DFT results

At the r²SCAN+rVV10 level, Hg substituting for Ga in D03 Fe3Ga in Fm-3m (1 in 8) shows a ΔE_sub of 1.8 eV.

At the HSE12s level, a neutral B vacancy in YFe2BSi in I4mm (25-atom cell) shows a density of states N(E) averaged over approximately E_F ± 0.4 eV of 0.340 states/eV per atom, a DOS spin polarization near E_F of -15.52 %, a cell spin magnetic moment of 30.41 μ_B and a largest atomic spin magnetic moment of 3.414 μ_B.

At the HSE06 hybrid DFT level, ZrTa₇Al₄C₄ in #8 shows a density of states N(E) averaged over approximately E_F ± 0.4 eV of 0.259 states/eV per atom.

According to PET-OMAD-S (machine-learned potential), CuIn₂Sb₂ in #14 has an isotropic shear modulus μ (Hill approximation) of 17.51 GPa, a Hill Young's modulus E_H of 47.37 GPa, a Hill-averaged Poisson ratio of 0.353, an aggregate compressional wave velocity V_P of 3.183 km s⁻¹, a v_t (polycrystal) of 1.518 km s⁻¹ and a Debye characteristic temperature from elastic data of 177.6 K.